Computed values

SnSi3C4 in P-43m by PBE+rVV10L (remark: doubtful: it includes the strain energy of another functional's geometry) -> mixing energy relative to SiC and SnC in the F-43m structure 94.12 meV/atom
Bi2Sb2Te3Se3, isolated sheet by LDA+SOC -> ionization potential 5.49 eV